Computed values

BaHIPt [R3m], element: Ba
functional: r2SCAN, harmonic
single-axis r.m.s. atomic displacement √⟨u²⟩ of Ba at T = 298 K (r2SCAN meta-GGA): 0.177 Å